Computed values

crystal  space group  theory  remark  calculated Eg [eV]
TmCu2Si2  I4/mmm  r²SCAN  4f levels left out  0.00
silver beryllium tin selenide (Ag2BeSnSe4)  I-4  HSE  -  1.43
Sr2InGaO5  Cmc21  r²SCAN  -  2.94
ordered MoSe1.5S0.5  P-6m2  HSE  -  0.73
strontium mercury phosphide (Sr2HgP2)  Cmc21  HSE  -  1.07
ordered LaRh2Sb0.5As1.5  P-4m2  r²SCAN  -  0.00
strontium tin antimonide (SrSn2Sb2)  R-3m  HSE  -  0.00
barium lanthanum aluminum telluride (Ba2LaAlTe5)  Cmc21  HSE  -  1.65